Simulation summary

amorphous gallium zinc oxide with an atomic Ga:Zn ratio of 2:1, Ga atom (bonded to 4 O at 1.81 to 1.86 Å), defect-free, quenched sample 6 by r2SCAN with semicore states (remark: such values missed their lab check; a learned potential made the glass) => gallium-71 quadrupolar coupling C_Q 20.7 MHz